Simulation summary

Calculations on the reaction MoO2Cl2 → MoO2Cl2* (in which the surface's O-Si bond parts) at a full inhibitor layer of aniline (bound by aniline → C6H6N* + H*; 1.4 per nm²), less one molecule per cell, on amorphous SiO2 dried to 1.4 free OH per nm², with strained Si atoms exposed (1.45 nm² slab cell, gas phase at 10 Pa) with transition-state theory on HSE06-D3(BJ)//r2SCAN+rVV10 (remark: not checked against measurements; an unconfirmed saddle; its electronic state is in doubt; one patch of a glass that a learned potential made; the product can fall back, so it assumes a further step that takes 1 s; the slab has a lower form; with estimated vibrations) yield a log10 of the net rate per site in s⁻¹ at 250 °C, for this reaction in the absence of competing ones of 3.9, a log10 of the net rate per site in s⁻¹ at 400 °C, for this reaction in the absence of competing ones of 2.3 and a log10 of the net rate per site in s⁻¹ at 550 °C, for this reaction in the absence of competing ones of -0.5.